formula & space group & system & functional & computed band gap [eV] \\
\hline
SiCl$_3$ & No. 148 & at a pressure of 2 GPa & HSE06+D3 & 6.19 \\
TaHfVN$_3$ & No. 174 & - & HSE06 & 0.00 \\